DFT results

We ran B3LYP-D4/C-PCM with no outer waters on the [Ba(C2H4NO2)(H2O)8]⁺ cation in water (distorted tricapped trigonal prismatic, singlet, ligand bound by 1 carboxyl O; ligand, in any protonation state: glycinate) and found that its bond length from Ba to the ligand's carboxyl O is 2.802 Å, its shortest bond length from Ba to water is 2.807 Å and its longest bond length from Ba to water is 2.941 Å.